Simulation summary

Ga2PtZr(001) slab (Pnma), d_slab = 14.8 Å
functional: vdW-DF3-opt2
work function Φ: 4.16 eV

TaIr, (101) film, about 11 Å thick ({210} on the underlying cubic axes), with Pd for the outermost Ir
functional: DFT (PBEsol)
work function Φ: 4.65 eV

Ti2Rh3 (I4/mmm), (001) surface, 14.9 Å film
functional: HSE12
work function Φ: 4.12 eV

Al2AuTi3(110) slab (P4/mmm), d_slab = 8.0 Å
functional: r2SCAN+SOC
work function Φ: 4.16 eV

BiLa2Te(110) slab (I4_1/amd), d_slab = 9.2 Å
functional: DFT (PBEsol)
work function Φ: 3.22 eV

AlPt5(110) slab (P4/mmm), d_slab = 3.9 Å
functional: DFT (PBEsol)
work function Φ: 5.48 eV

LaNiGe (P4/nmm), (100) surface, 4.2 Å film
functional: mBEEF
work function Φ: 2.73 eV

Rh7V3, film with its surfaces parallel to the (100) planes, ~13 Å thick ({110} of the parent cubic lattice)
functional: DFT (PBEsol)
work function Φ: 4.33 eV

NbPRu(001) slab (Pnma), d_slab = 7.1 Å
functional: HSE06 hybrid DFT
work function Φ: 4.02 eV

AuRhZr(100) slab (I4mm), d_slab = 8.5 Å
functional: HSE06 hybrid DFT
work function Φ: 3.82 eV

HfIr2Zn(110) slab (Fm-3m), d_slab = 4.4 Å
functional: DFT (PBEsol)
work function Φ: 4.43 eV

Co2MgNb, film with its surfaces parallel to the (110) planes, ~11 Å thick, outermost Mg replaced by Ga
functional: r2SCAN meta-GGA
remark: doubtful
work function Φ: 4.41 eV

AsRh2SiSr(100) slab (I4mm), d_slab = 4.1 Å
functional: r2SCAN+D3(BJ)
work function Φ: 3.88 eV

AlRu2Sc3(101) slab (P4/mmm), d_slab = 9.2 Å
functional: DFT (PBEsol)
work function Φ: 3.68 eV

Pd2Sc3(101) slab (P4/mmm), d_slab = 12.8 Å
functional: HSE06 hybrid DFT
work function Φ: 3.74 eV

HfNi7As2 (I4/mmm), (100) surface, 3.7 Å film
functional: HSE06 hybrid DFT
work function Φ: 4.35 eV

BaPd2Sn2(100) slab (P4/nmm), d_slab = 7.1 Å
functional: r2SCAN meta-GGA
work function Φ: 3.48 eV

As4CdGeIn2(100) slab (I-42m), d_slab = 15.1 Å
functional: HSE06 hybrid DFT
work function Φ: 3.93 eV

CoCu3Sn6(001) slab (P2_1/c), d_slab = 9.1 Å
functional: DFT-LDA
work function Φ: 4.23 eV

Ag4Cu(0001) slab (R-3m), d_slab = 11.4 Å
functional: DFT-LDA
work function Φ: 4.91 eV

Ag4Al3(11-20) slab (R3m), d_slab = 5.8 Å
functional: r2SCAN meta-GGA
work function Φ: 4.21 eV

Au2Pd8Te(110) slab (C2/m), d_slab = 3.9 Å
functional: r2SCAN+SOC
work function Φ: 4.86 eV

W2Mo (Cmcm), (001) surface, 4.5 Å film
functional: DFT (PBEsol)
work function Φ: 4.58 eV

Mn4RhCo3 (I4/mmm), (100) surface, 6.1 Å film
functional: BEEF-vdW
work function Φ: 4.80 eV

IrIn (C2/m), (010) surface, 6.7 Å film
functional: HSE06 hybrid DFT
work function Φ: 4.67 eV

Se6VZr2 (R-3), two-dimensional (2D) nanosheet, thickness of 2 layers
functional: rVV10
work function Φ: 5.68 eV

Ir4Ru(110) slab (I4/m), d_slab = 12.8 Å
functional: HSE06 hybrid DFT
work function Φ: 5.03 eV

HfTiV2Se8, sheet
functional: HISS
remark: doubtful: this k-mesh is coarse for a metal
work function Φ: 6.20 eV

full-Heusler Co2CrGe(110) slab, d_slab = 4.0 Å
functional: LDA+SOC
work function Φ: 4.82 eV

ScPt4Al3 (R-3m), (11-20) surface, 4.3 Å film
functional: HSE06 hybrid DFT
work function Φ: 4.37 eV

NbPd2Pt4, film with its surfaces parallel to the (110) planes, ≈11-Å-thick layer with the outermost Pd substituted by Zn, indices in the ordered crystal's lattice basis
functional: DFT-LDA
work function Φ: 5.08 eV

Al2LaRh, film with its surfaces parallel to the (001) planes, ≈11-Å-thick layer with the outermost Al substituted by In, indices in the ordered crystal's lattice basis
functional: DFT (PBEsol)
work function Φ: 3.94 eV